Task: estimate the HSE06 result for the (100) surface plane of Sr4PbSe5 (I4/m, #87) (4.9 Å slab).
Answer: specific surface energy 0.50 J m-2

Task: estimate the r2SCAN result for the (100) surface plane of WGe2 (Pnma, #62) (9.5 Å slab).
Answer: specific surface energy 1.96 J m-2